Simulation summary

Ca2Pd3Ga2 (C2/m) by r²SCAN -> compression modulus 72 GPa
LiNpSn2Br8 (P2/m) by r²SCAN+rVV10 -> E_above_hull 69 meV/atom, cohesive energy (E_coh) 3.40 eV per atom, density ρ 4.74 g/cm3